Calculated properties

Task: estimate the optB88-vdW//r²SCAN+rVV10 result for the reaction O-[C5H13O2Si]* + MoO2Cl2 → O-MoO2Cl* + [C5H13O2Si]Cl at a full inhibitor layer of trimethoxy(propyl)silane (bound by Si(nPr)(OMe)3 + H* → SiC5H13O2* + CH4O; 0.7 per nm²) on methylated amorphous SiO₂ as a model for SiOCH, with 2.8 Si–CH₃ nm⁻² and 1.4 OH nm⁻² (1.45 nm² supercell) (remark: not checked against measurements; one patch of a glass that a learned potential made; the slab may have a lower form).
Answer: transition-state energy relative to the separated reactants 0.75 eV, activation energy E_a referenced to the adsorbed state 1.31 eV, reaction energy with the products still adsorbed, referenced to the separated reactants -0.18 eV and ΔE, separated reactants → separated products 0.77 eV

Q: What does r²SCAN+rVV10 give for the reaction MoF6 → MoF5* + F* at a full inhibitor layer of acetylacetone (enol) (bound by Hacac → C5H7O2* + ½ H2; 2.7 per nm²), less one molecule per cell, on pristine W(110) (1.48 nm² supercell) (remark: not checked against measurements; from a constrained structure, not a true saddle)?
A: The transition-state energy relative to the separated reactants is -4.48 eV and the shift of the transition-state energy by the inhibitor, inhibited less uninhibited surface, each at its best site is -1.24 eV.